First-principles data

DFT (LDA) predicts that ordered Hf0.5Ti0.5Si2 (Amm2) (remark: doubtful: it includes the strain energy of another functional's geometry) has an enthalpy of formation of -0.6 eV/atom. DFT-PBE gives ordered InGa0.5Al0.5O3 (R-3) (remark: doubtful: it includes the strain energy of another functional's geometry) an enthalpy of formation of -1.8 eV/atom.